First-principles data

MACE-MPA-0 (machine-learned potential) gives P_C in rock salt zirconium monocarbide (1 out of 16) a substitution energy of 0.01 eV.
PET-MAD-S 1.6 (machine-learned potential) predicts that Sn_Ga in GaInTe₂ in R3̄m (1 out of 7) has a substitution energy of 0.07 eV.
PBE predicts that O_N (site 1 of 8) in Ge₅HfN₈ in Pm (1 out of 16) has a substitution energy of -1.23 eV.
rSCAN predicts that Ta substituting for Pb (site 2 of 2) in LiBiPb2O6 in R3 (1 in 6) (remark: doubtful: it includes the strain energy of another functional's geometry) has a substitution energy of -6.91 eV.
LDA predicts that Pb_Zr in NbZrC₂ in P4/mmm (1 out of 8) (remark: doubtful: it includes the strain energy of another functional's geometry) has a substitution energy of 8.23 eV.
PET-OMat-S (machine-learned potential) gives Bi_Te (site 3 of 4) in MoWSe₂Te₂ in P3m1 (1 out of 12) (remark: doubtful: it includes the strain energy of another functional's geometry) a substitution energy of 1.18 eV.
PET-OMat-S (machine-learned potential) gives Te_Se (next to 3 Sn) in SnGeSe₂ in Pmn2₁ (1 out of 16) (remark: doubtful: it includes the strain energy of another functional's geometry) a substitution energy of 0.48 eV.
PET-OMAD-S (machine-learned potential) gives Zr substituting for Hf in HfNbC2 in P4/mmm (1 in 8) a substitution energy of 0.16 eV.
r2SCAN+D3(BJ) predicts that Se_F in calcium difluoride in Fm3̄m (1 out of 16) (remark: doubtful: it includes the strain energy of another functional's geometry) has a substitution energy of 8.73 eV.
PBE gives Hf_Ti (site 2 of 2) in PtIrTi₂Si₄ in Pm (1 out of 8) (remark: doubtful: it includes the strain energy of another functional's geometry) a substitution energy of 0.33 eV.
PET-OMat-S (machine-learned potential) predicts that B_C (site 4 of 4) in SnSi₅C₄Ge₂ in P3m1 (1 out of 12) has a substitution energy of -0.35 eV.
PBE gives Sb_Se (next to 1 Cd, 2 Hg and 1 Zn) in HgZnCd₂SSe₃ in Pm (1 out of 12) (remark: doubtful: it includes the strain energy of another functional's geometry) a substitution energy of 1.73 eV.
PBE+D3 gives Sn_In in Ga₃InSe₃S in P3m1 (1 out of 4) (remark: doubtful: it includes the strain energy of another functional's geometry) a substitution energy of 1.01 eV.
PBEsol gives B_N in MAX-phase AlTi₂N (1 out of 8) a substitution energy of 3.21 eV.
PBEsol gives Mg substituting for Lu in LaY2LuO6 in P3m1 (1 in 4) (remark: doubtful) a substitution energy of 4.78 eV.
PET-OMat-S (machine-learned potential) gives In_Si (next to 4 Si) in Si₅C₃ in P4̄3m (1 out of 20) a substitution energy of 4.04 eV.
r2SCAN gives Sb_Si (site 3 of 5) in carborundum in P3m1 (1 out of 20) (remark: doubtful) a substitution energy of 4.94 eV.
PBEsol gives Sb substituting for S (site 1 of 4) in CdZn2S2Te in P3m1 (1 in 12) a substitution energy of 2.02 eV.
PBE predicts that S_Se (6-fold site) in a sheet of LiSbSe₂ (1 out of 16) (remark: doubtful: it includes the strain energy of another functional's geometry) has a substitution energy of -0.08 eV.
PET-MAD-S 1.6 (machine-learned potential) predicts that Cd substituting for Mg (site 1 of 2) in MgZnO2 in P3m1 (1 in 8) has a substitution energy of 3.58 eV.
PBE predicts that O_N in ZrHfN₂ in P6̄m2 (1 out of 18) has a substitution energy of -1.56 eV.
PBEsol predicts that W_Ta in M'-type yttrium orthotantalate (1 out of 4) (remark: doubtful) has a substitution energy of 3.60 eV.
vdW-DF gives O substituting for C (site 1 of 4) in HfTa4NbC6 in P2/m (1 in 12) (remark: doubtful: it includes the strain energy of another functional's geometry) a substitution energy of -2.21 eV.
r2SCAN predicts that Sn_As in Sb₃AsSe₃ in R3m (1 out of 4) has a substitution energy of 0.29 eV.